Simulation summary

With r²SCAN, we obtain for Ag12Zn3Ga (P4/mmm) a formation energy from the elements of 0.00 eV/atom.
Calculations on MgAmSi2O6 (C2/c) with r2SCAN shifted to the HSE06 gap yield a refractive index n for 589 nm light polarised at 27° to the c axis of 1.85, a refractive index nb at 589 nm of 1.85 and a n(589 nm) at 42° from the a axis of 1.88.
With r2SCAN+rVV10, we obtain for ZnInGaTe2Se2 (C2) a rigidity modulus of 20.7 GPa, a tensile modulus of 52.6 GPa, a Poisson's ratio ν of 0.27, a D_calc of 5.47 g/cm^3, a B of 37.8 GPa and a universal anisotropy of 1.0.
With r²SCAN, we obtain for Rb2CaF4 (I4/mmm) a mean atomic volume of 19.6 Å³/atom.